DFT results

Compound & Symmetry & System & Theory & Remark & Result & measured \\
\hline
cubic Pd$_{2}$AuHg & Fm$\bar{3}$m & - & RPBE & on (110) & EDL capacitance calculated with the RPBE functional 14.2 μF/cm²; DFT-RPBE potential of zero charge (pzc) -0.01 V & - \\
orthorhombic Mn$_{2}$FeCoP$_{2}$ & Pmc2$_{1}$ & (011) facet & r²SCAN & - & surface formation energy 1.65 J/m2 & - \\
hexagonal Nb$_{3}$S$_{4}$ & P6$_{3}$/m & neutral S-site vacancy (V$_{S}$), S-rich & r²SCAN & - & formation energy E$_{f}$ 3.55 eV & - \\
NbCo2B4 & Immm & (001) surface, no spin & r²SCAN & - & work function Φ 5.04 eV & - \\
ScZr3Co2 & Cmme & (001) surface & the study of a molecule's splitting in DFT (r2SCAN, on a path from the gas that only a learned potential relaxed) & on the Zr side of (001) & H$_{2}$ dissociation barrier starting from the gas-phase molecule at the r2SCAN level 0 eV & - \\
triclinic Ca$_{7}$PbZn$_{24}$O$_{32}$ & P1 & - & B3LYP & - & density 4.89 g/cm3; formation energy with respect to competing phases 91 meV per atom & - \\
monoclinic BaSc$_{2}$O$_{4}$ & C2/c & - & r²SCAN & - & modulus of elasticity in shear 66 GPa; Young's modulus 169 GPa & - \\
Al4Sb3As & P-43m & Ge on Sb's site & r2SCAN+rVV10, against HSE06's band edges & - & acceptor energy level E$_{A}$ measured from the top of the valence band 0.11 eV; ionisation energy of the defect's deepest level with respect to the closer band edge 0.11 eV & - \\
columbite cadmium metaniobate & - & - & r²SCAN & - & formation energy of the most stable exchange antisite pair 1.91 eV & - \\
half-Heusler TiPtGe & F$\bar{4}$3m & - & r²SCAN & - & formation energy from the elements -0.97 eV atom⁻¹ & - \\
CaPd2Al3 & P6/mmm & - & r²SCAN & - & volume per atom 17.9 Å³ per atom & - \\
Chevrel phase ErMo$_{6}$S$_{8}$ & - & - & r²SCAN & 4f moments left out & net magnetic moment μ 0.00 μB/atom & - \\
trigonal ordered Sc$_{4.5}$In$_{1.5}$N & P$\bar{3}$m1 & - & r2SCAN+rVV10 & - & volume per atom 19.2 Å³ per atom & - \\
FeCo10B3 & Fm-3m & - & r²SCAN & - & density 8.13 g/cm3; formation energy with respect to competing phases 71 meV per atom; cohesive energy (E$_{coh}$) 5.12 eV atom⁻¹; DOS at E$_{F}$ 0.95 per eV per atom & - \\
rhombohedral Y$_{8}$Ge$_{3}$Te$_{4}$Se & R$\bar{3}$m & - & r2SCAN+rVV10 & - & net magnetic moment μ 0.00 μB/atom & - \\
trigonal Hf$_{4}$In$_{2}$CN & P$\bar{3}$m1 & - & r²SCAN & - & modulus of elasticity in shear 91 GPa; Young's modulus 226 GPa & - \\
monoclinic Co$_{6}$Al$_{19}$ & C2/m & (001) facet, no spin & r²SCAN & - & surface formation energy 1.49 J/m2 & - \\
AgZn2InTe4 & I-42m & - & a search for surface states (r2SCAN+rVV10) & may differ on a face or cut of like energy & calculated band gap narrowing due to unoccupied surface states 0.00 eV; calculated extent of occupied surface states into the band gap 0.05 eV; calculated energy range of the band gap covered by surface states 0.05 eV & - \\
monoclinic LiTaSiO$_{5}$ & P2$_{1}$/c & - & r²SCAN & - & net magnetic moment μ 0.00 μB/atom & - \\
MgGa2Se2S2 & R-3m & - & HSE06+D3 & - & calculated band gap 2.51 eV & - \\
Cu6FeTiSe8 & P-42m & (112) surface & r²SCAN & - & ΔE_H* (r2SCAN) -0.342 eV & - \\
orthorhombic LaNd$_{2}$Ir & Pnma & - & r2SCAN+rVV10 & - & density 8.58 g/cm3; formation energy with respect to competing phases -1 meV per atom; DOS at E$_{F}$ 0.97 per eV per atom & - \\
CuPt-ordered Ga$_{0.5}$Al$_{0.5}$As & - & - & HSE & - & volume per atom 22.9 Å³ per atom & - \\
orthorhombic Tl$_{2}$CdTe$_{2}$ & Ibam & - & r²SCAN & with spin-orbit coupling & formation energy with respect to competing phases 52 meV per atom & - \\
monoclinic Ag$_{2}$PbHgTe$_{3}$S & Cm & - & r2SCAN+rVV10 & - & formation energy from the elements -0.10 eV atom⁻¹ & - \\
rock-salt ZnO & Fm-3m & - & r2SCAN+rVV10 & - & electron density-of-states effective mass 0.22 mₑ; hole DOS mass 8.87 mₑ; electron effective mass in the lightest direction 0.22 mₑ; largest principal value of the conduction-band effective mass tensor 0.22 mₑ; magnitude of the exchange splitting of the conduction band edge 0.00 eV; smallest energy separation to the next band among states near the valence band maximum 0.00 eV & ZnO (P63mc): electron mass 0.24 m_e (298 K) \\
rhombohedral PbInTe$_{2}$ & R$\bar{3}$m & (01$\bar{1}$5) facet & r2SCAN+rVV10 & - & surface formation energy 0.40 J/m2 & - \\
monoclinic MnRuSb$_{6}$ & C2/m & - & r²SCAN & the magnetic order is undecided & largest local moment 3.46 μB; net magnetization 0.17 T; unsigned degree of spin polarisation at E$_{F}$ 16 %; energy change from FM to the most stable non-FM ordering 2 meV per magnetic atom & - \\
Ti$_{2}$SiC MAX phase & - & (10$\bar{1}$0) facet & RPBE & - & adsorption energy of intact H$_{2}$ (RPBE) -0.15 eV & - \\
monoclinic BaLa$_{3}$Sc$_{4}$O$_{11}$(OH) & Pm & - & HSE & - & calculated band gap 5.83 eV & - \\
Hf5ZrN5 & C2/m & (010) surface & RPBE & - & RPBE-calculated hydrogen adsorption energy ΔE_H* -0.46 eV; RPBE E$_{ad}$(OH) -1.604 eV; RPBE adsorption energy of H relative to that of OH 1.14 eV & - \\
hexagonal Lu$_{2}$OsIr$_{3}$ & P6$_{3}$/mmc & - & r2SCAN+rVV10 & - & bulk modulus 239 GPa & - \\